We ran r2SCAN+rVV10 on an O atom (in C3H8AlO2; bonded to H and Al) of the adsorbed product of the step O-AlMe(OiPr)* + H2O → O-Al(OH)(OiPr)* + CH4 (earlier: AlMe2(OiPr) monomer binds at O-H and loses Me as CH4) on α-cristobalite SiO2(101) with 4.9 single silanols per nm² (coverage 0.61 per nm²) (remark: the product may have lower forms) and found that its r(O-H) is 0.95 Å, its r(O-Al) is 1.70 Å and its vertical distance above the highest heavy atom of the adsorbate-free surface is 2.0 Å.